DFT results

r²SCAN + transition-state theory with a kT/h prefactor run on N dangling bond bonded to three Ga, close to the interface of SiO2 on polar GaN faces, 0.9 Å into the GaN from interface 2, the N face, (000-1), of GaN against SiO2, total charge 0, reaction: N-H + H′2 → N-H′ + HH′ (remark: one path at one site in one model; not checked against measurements) finished: log10 of the zero-point-corrected forward rate per second (at 125 °C) = -18.2, log10 of the zero-point-corrected forward rate per second (at 400 °C) = -5.3, log10 of the zero-point-corrected reverse rate per second (at 125 °C) = -18.2, log10 of the zero-point-corrected reverse rate per second (at 400 °C) = -5.3
HSE run on interstitial Si near the interface of Si4O5N2 on Si(001), 1.6 Å into the Si from interface 1, bonded to 5 Si at charge +2, bonded to 4 Si at charge -1 (remark: one site in one model; the defect moves or rebonds away from this site; this method missed its lab check) finished: vertical level above valence band of Si (charge +1 to 0) = 0.57 eV, relaxation energy after the vertical transition (charge +1 to 0) = 0.22 eV, vertical level above valence band of Si (charge 0 to +1) = 0.11 eV, relaxation energy after the vertical transition (charge 0 to +1) = 0.24 eV, mass-weighted displacement ΔQ between the charge states (+1/0) = 2.3 amu^½ Å
HISS run on O vacancy in amorphous In2O3 (in cells of 150 atoms), Fermi level at the conduction band minimum, against ½O2 (remark: a learned potential made the glass; not checked against measurements) finished: standard deviation over sites of the formation energy (charge +2) = 0.51 eV
r²SCAN+rVV10 run on NH2/NH-terminated β-Si3N4(0001) (6.0 NH2 nm⁻², 6.0 NH nm⁻²), band of the wag of NH2 bonded to Mo (mixed with the torsion of NH2 bonded to Mo; one mode per cell) at the reacting site after the step N-MoF5* + NH3 → N-MoF4(NH2)* + HF (earlier: MoF6 binds at N-H and loses F as HF; one surface proton had also moved), 1.5 nm² cell (remark: not checked against measurements; the product may have lower forms) finished: infrared intensity (per cell, field normal to the surface) = 0.2 km/mol
r²SCAN run on MgO, Sc_Mg–Sc_Mg center, in its lowest form at each charge (remark: the supercell may bias an open shell's anisotropy; not checked against measurements) finished: slope of the formation energy with tensile biaxial strain in the (001) plane (charge 0, minimum over orientations) = -162 meV/%, slope of the formation energy with tensile biaxial strain in the (001) plane (charge 0, maximum over orientations) = -154 meV/%, slope of the formation energy with tensile strain under uniaxial stress along [110] (charge 0, minimum over orientations) = -114 meV/%, slope of the formation energy with tensile strain under uniaxial stress along [110] (charge 0, maximum over orientations) = -32 meV/%
HSE06 on r²SCAN geometries run on amorphous In-Zn oxide (In:Zn = 5:1), O atom (bonded to 3 In; 2.55 Å from the defect) at an O vacancy holding one H (charge +1; as H on metal; the missing O was bonded to 4 In; nearest metals In at 2.1 Å, In at 2.2 Å, In at 2.2 Å, In at 2.4 Å and In at 3.8 Å) (remark: such values missed their lab check; a learned potential made the glass; includes a lasting rearrangement of the glass) finished: quadrupole coupling C_Q of ¹⁷O = 5.89 MHz
r²SCAN+rVV10 run on short-circuited W(110)/HfO2(001)/W(110) capacitor with a polar Pca2_1 film, 8 cation planes thick, bcc W strained to fit the film, abrupt single-domain model, polarization counted from cubic fluorite, with 1 O added for each outermost cation at its top interface, polarized toward the top interface, at the interface that the polarization points toward (remark: not checked against measurements) finished: areal density of contacts from the film's O to the electrode's W = 29.3 per nm², shortest length of contacts from the film's O to the electrode's W = 2.03 Å, mean length of contacts from the film's O to the electrode's W = 2.18 Å, areal density of contacts from the film's Hf to the electrode's W = 30.6 per nm², shortest length of contacts from the film's Hf to the electrode's W = 2.99 Å, mean length of contacts from the film's Hf to the electrode's W = 3.44 Å
harmonic transition-state theory on rev-vdW-DF2 run on splitting of Al(CH3)3* into Al(CH3)2* and CH3* on the Ni2Al3(10-11) surface with aluminum as the outermost layer (remark: this method missed its lab check on barriers; the saddle has no imaginary mode on a rigid slab) finished: log10 of the forward rate constant in s⁻¹ (200 °C) = 12.8, log10 of the forward rate constant in s⁻¹ (300 °C) = 12.8, log10 of the forward rate constant in s⁻¹ (400 °C) = 12.7, log10 of the backward rate constant in s⁻¹ (300 °C, per site at unit coverages) = 7.4, log10 of the reaction probability per collision from the gas (300 °C) = 0.0
r²SCAN run on non-crystalline In-Ga oxide of metal composition In:Ga = 1:1, O atom (bonded to 1 In and 2 Ga; to 2 In and 2 Ga without the defect; 1.93 Å from the defect) at an O vacancy (charge +2; the missing O was bonded to 3 In and 1 Ga; nearest metals In at 2.4 Å, In at 2.4 Å, Ga at 2.5 Å, In at 2.6 Å and Ga at 3.1 Å) (remark: such values missed their lab check; a learned potential made the glass; includes a lasting rearrangement of the glass) finished: quadrupole coupling C_Q of ¹⁷O = 4.53 MHz, field-gradient asymmetry η = 0.51
HSE06 (partly with r²SCAN force constants) + T-matrix and Boltzmann transport run on ZnO, Au_Zn defect, charge +1, Au relaxed off the site, no free-carrier scattering, 1e20 defects/cm³, averaged over directions (remark: the same calculation in r2SCAN missed its lab check on dopants that give free carriers) finished: lattice thermal conductivity at 300 K (with only the defect's mass change) = 33.2 W/(m K)
r²SCAN+rVV10 with PBEsol's Born charges and ε∞ run on rutile cell of 16 TiO2 formula units with 2 Ti replaced with La and 1 O atom removed, lowest arrangement found, stress-free, space group P1, the ideal rutile cell's axes a ≤ b, single domain at 0 K and fixed strain (remark: this method missed its lab check; the rutile cell is partly reconstructed; the rutile cell can't hold a distortion that may lower it; another form of the cell is lower in this method; the cell is polar, so this may be a frozen ferroelectric's response; undoped rutile TiO2 comes out much too soft) finished: lowest principal static permittivity = 41.1, highest principal static permittivity = 91.5
r²SCAN run on Ni3Si (Pm-3m), cobalt hopping between interstitial positions finished: Bader charge of Co (in the lowest state) = -0.59 e, magnetic moment of Co (in the lowest state) = 1.31 μB, relaxation volume (in the lowest state) = 19.2 Å³, shortest Co-Ni distance (in the lowest state) = 2.02 Å, shortest Co-Si distance (in the lowest state) = 2.16 Å
r²SCAN run on polar Pca2₁ Hf0.5Zr0.5O2 containing Be on 3.12% of cation sites together with compensating O-site vacancies on 1.56% of O sites, clamped to the polar phase's (001) plane at 0% biaxial strain, in its own lowest orientation, one quasi-random Zr16Hf15BeO63 cell (remark: not checked against measurements) finished: energy relative to the polar Pca21 film = 0.0 meV per formula unit
r²SCAN run on InGaZnO4 (P2/m), Sn_Ga–Vac_Ga center, with its cations ordered, net spin 2 μB at charge 0 and 1 μB at charge -1 (remark: one charge is never the lowest (negative U); the spin is unsure) finished: mass-weighted displacement ΔQ between the charge states (0/-1) = 0.96 amu^½ Å, largest displacement of an atom between the charge states (0/-1) = 0.05 Å
r²SCAN run on missing In atom near the interface of an Al2O3 film on In0.5Ga0.5As(110), 7.0 Å into the In0.5Ga0.5As from interface 2, the lower (110) face of In0.5Ga0.5As against Al2O3, at a site bonded to 4 As, Fermi level at the VBM of In0.5Ga0.5As, against tetragonal In (remark: one site in one model; not checked against measurements) finished: formation energy (charge 0) = 3.63 eV, formation energy (charge -1) = 3.67 eV, formation energy (charge -2) = 3.79 eV, formation energy (charge -3) = 4.19 eV
HSE run on rutile (TiO2), Ru_Ti defect, charge 0, spin 1, about D2h symmetry, nucleus: Ru with 6 O at 1.94 to 2.00 Å, part of the defect and with the most spin (remark: transition-metal guests' couplings missed their lab check; the orbital term is left out, and may be large) finished: principal ¹⁰¹Ru hyperfine value (smallest in size) = 40.2 MHz, principal ¹⁰¹Ru hyperfine value (middle in size) = 93.9 MHz, principal ¹⁰¹Ru hyperfine value (largest in size) = 96.5 MHz, core-polarization part of the isotropic ¹⁰¹Ru hyperfine coupling = 21.3 MHz